Simulation summary

tetragonal Al2GaP2Sb (I-4m2, No. 119)
functional: PET-MAD-S 1.6 (machine-learned potential)
volume: 23 Å^3/atom

HfCu2 (P6/mmm)
functional: N12
remark: without LO-TO splitting
highest-frequency Γ mode without LO–TO splitting: 243 cm⁻¹

tetragonal AlCaPdSi2 (I-4m2, No. 119)
functional: optB88-vdW
elastic stiffness constant C33: 193.1 GPa
elastic stiffness constant C44: 41.77 GPa
νH: 0.292
longitudinal wave velocity of the polycrystalline aggregate: 5.912 km s⁻¹
speed of sound (shear waves, polycrystal): 3.206 km s⁻¹
θD from elastic constants: 407.0 K

tetragonal Al2GaInP4 (P-42m, No. 111), uniaxial strain ∥ [001]: +2.4%
functional: PET-OMAD-S (machine-learned potential)
volume: 22 Å^3/atom

tetragonal Ba2BiRb2Sb (P-4m2, No. 115)
functional: r2SCAN+D3(BJ)-ATM
remark: doubtful
hole effective mass mh* harmonically averaged over directions: 1.192 mₑ

tetragonal Cd2GeSiSr2 (P4mm, No. 99), with the lattice vectors of Sr2Mg2SiGe
functional: DFT-PBEsol
remark: without LO-TO splitting
highest-frequency Γ mode without LO–TO splitting: 218 cm⁻¹

tetragonal CdMg2Se4Zn (P-4m2, No. 115)
functional: MACE-MPA-0 (machine-learned potential)
bulk modulus B0: 46 GPa

trigonal Ga2In2PSb3 (P3m1, No. 156), uniaxial strain ∥ [0001]: -0.8%
functional: DFT-PBEsol
total energy per atom referenced to zero strain: 0.537 meV atom⁻¹
σ (uniaxial, tension positive): -0.744 GPa